Crystal & Space group & Functional & Average DOS within approximately ±0.2 eV of the Fermi level [states/eV per atom] \\
\hline
monoclinic CuAu₆In₂ & C2/m, monoclinic & r2SCAN meta-GGA & 0.283 \\